SnSiO4 in Cmmm was studied in PBE0@PBE, where its calculated energy gap equals 4.4 eV.

rhombohedral PbCdSSe(11-20) surface in R3m (6.1-Å-thick slab) was studied in optB86b-vdW, where its calculated energy gap equals 2.0 eV.

orthorhombic ZnSiN2 in Pna21 was studied in HSE06+D3(BJ), where its calculated energy gap equals 4.7 eV.

Within PBE+rVV10L, tetragonal ordered Ba0.5Sr0.5O(1 1 0) surface in P4/mmm (13.6-Å-thick slab) is found to have a calculated energy gap of 1.9 eV.

A film with its surfaces parallel to the (100) planes of MgSiO3 (thickness ≈ 12 Å, indices referred to the ordered cell, Se substituted for the outermost O) was studied in HSEsol, where its calculated energy gap equals 1.8 eV.

Within DFT (PBE), the (110) surface of Ti3Co2NiSi3 in Amm2 (5.2 Å film) is found to have a calculated energy gap of 0.0 eV.

Within r2SCAN+rVV10, rhombohedral Hf2Zr2C3N(11-20) surface in R-3m (6.5-Å-thick slab) is found to have a calculated energy gap of 0.0 eV.

Within DFT (PBE), a (1 0 0)-oriented surface of monoclinic yttrium scandium indium nitride (YSc2In3N6) in C2/m (13.9-Å-thick slab) is found to have a calculated energy gap of 1.3 eV.

Within DFT (PBEsol), monoclinic ordered Sn0.5Si0.5Se2 in P21/c is found to have a calculated energy gap of 0.0 eV.

Experiment gives bulk PbSe (cubic, Fm-3m) a band gap of 0.28 eV (direct). rock-salt PbSe(0 0 1) surface (9.3-Å-thick slab) was studied in optB88-vdW, where its calculated energy gap equals 0.9 eV.

Within DFT-LDA, the (001) surface of CrGeTe2 in Pnnm (6.1 Å film) is found to have a calculated energy gap of 0.0 eV.

Within HSE06@PBE, chalcopyrite BeSiAs2(1 1 0) surface in I-42d (3.8-Å-thick slab) is found to have a calculated energy gap of 2.0 eV.